DFT results

crystal, symmetry, case, theory, remark, result, experiment
elementary step CH3C(CH2)CH2* → CH3C(CH)CH2* + H* at the Al/Sc-terminated (111) surface of Al3Sc, -, -, harmonic transition-state theory on optB88-vdW//rev-vdW-DF2, the same calculation in rev-vdW-DF2 missed its lab check on barriers, "base-10 logarithm of the forward reaction rate constant in s⁻¹ at 200 °C 4.4; base-10 logarithm of the forward reaction rate constant in s⁻¹ at 300 °C 5.8; base-10 logarithm of the forward reaction rate constant in s⁻¹ at 400 °C 6.8; log10 kb (s⁻¹ per site, unit coverages) at 300 °C 2.8", -
a free-standing (111) film of 8 cation layers cut from polar orthorhombic (Pca21) Hf0.5Zr0.5O2, -, "polar axis c, Hf and Zr in alternate planes, with 1 × (OH⁻ added on the positive face and H⁺ added on the negative face) per 45 Å² cell", r2SCAN+rVV10, not checked against measurements; sensitive to the arrangement of H; the k-mesh can miss a band edge, "χ (bulk CBM, P⁺ surface) 2.54 eV; bulk-based EA of the negatively polarized surface 1.75 eV", -
(1 1 3)-oriented orthorhombic TiSi2 surface, Fddd, "outer planes as cut: Ti/Ti/Si/Si at depths of 0.0/0.6/0.8/1.4 Å, axes: 4.8 × 8.3 × 8.5 Å", rev-vdW-DF2, not checked against measurements, work function 3.42 eV, TiSi2 (Fddd): work function 3.95 eV
a free-standing (100) film of 8 cation layers cut from rock salt (Fm-3m) MgO, -, "2×2 cell, with 1 × (O replaced by 2 F) on each face per 35 Å² cell", r2SCAN+rVV10, the same calculation in HSE06 missed its lab check; the k-mesh can miss a band edge, depth of the bulk valence band maximum below the average of the two surface vacuum levels 7.03 eV, -
gas-phase DEA reaction BOI + e⁻ → BO⁻ + I, -, -, ωB97M-V//ωB97X-D3(BJ), not checked against measurements, 0 K thermochemical threshold energy 0.97 eV, -
"S-substituted tetragonal WSi2(112) (Si-terminated, one Si → S, site depth 0.5 Å)", -, S displaced from the lattice site after relaxation, RPBE on rescaled rev-vdW-DF2 geometries, "the same calculation in rev-vdW-DF2 missed its lab check on pure metals; metastable, as a structure with a displaced host atom lies lower", "substitution energy ΔE_sub (S reservoir: H2S gas minus H2, Si reservoir: solid Si) -0.30 eV; segregation energy relative to the equivalent site 4.4 Å below the surface (negative if this site is favored) -1.90 eV", -
the reaction AlCpI* → AlI* + (Cp)* on Al/Co-terminated CoAl(110), -, -, r2SCAN+rVV10//rev-vdW-DF2, this method puts whole depositions too far uphill; the slab's lower magnetic state isn't used, reaction energy for separately adsorbed reactants and products 0.28 eV, -
"PH3 adsorbed on hydroxylated monoclinic HfO2(-111), with 2.3 terminal OH and 2.3 bridging OH per nm²", -, "coverage 0.76 per nm², intact", r2SCAN+rVV10, -, net QTAIM charge of the adsorbate 0.07 e; change in vacuum level on adsorption -0.34 eV, -
a shorted capacitor of wurtzite Al0.67Sc0.33N (0001) between Al(111) electrodes, -, "6 cation planes thick, ordered alloy with zigzag chains of the rarer cation, fcc Al strained to fit the film, abrupt single-domain model", LDA on r2SCAN+rVV10 geometries, the same calculation in r2SCAN+rVV10 missed its lab check; the film is so thin that its interfaces distort its middle; an electrode reconstructed; includes any change in the interface's bonding, n-type SBH difference between polarization states (away from minus toward the electrode) -0.15 eV, -
cubic IrAl, Pm-3m, "anti-phase boundary on the (110) plane, nominal translation 1/2[1-11], laterally offset from the ideal structure, under equibiaxial in-plane tensile strain of 2%", DFT-r2SCAN, this method missed its lab check, planar fault energy 632 mJ/m², -
gas-phase reaction MoCl5 + Si(NH2)(OSiH3)3 → Mo(NHSi(OSiH3)3)Cl4 + HCl, -, second reactant: a molecular model of an amino group on oxide; surface modeled: silicon oxynitride, ωB97M-V//ωB97X-D3(BJ), -, Eckart tunneling coefficient of the highest-lying transition state at 100 °C 1.2; Eckart tunneling coefficient of the highest-lying transition state at 200 °C 1.2; Eckart tunneling coefficient of the highest-lying transition state at 300 °C 1.1; Eckart tunneling coefficient of the highest-lying transition state at 400 °C 1.1, -
intermediate in the gas-phase ligand metathesis Ga(CH3)3 + AlH3 → GaH(CH3)2 + AlH2(CH3), -, "singlet state, old and new bonds both present", PBE0-D3(BJ)//ωB97X-D3(BJ), not checked against measurements, ΔH_298 with respect to the isolated reactants -109.3 kJ/mol, -